First-principles data

4H-SiC(0001), with one H on each top Si atom, after replacing 12.2 H per nm² by Cl, 0.98 nm² cell
functional: r2SCAN+rVV10
remark: a rebuilt layer, which a real surface needn't reach; from a provisional projection; on the hexagonally stacked one of this polytype's two terraces
mean Cl-Si ICOHP (added Cl bonded to 1 Si): -8.02 eV
mean Cl-Si bond order ICOBI (added Cl bonded to 1 Si): 0.93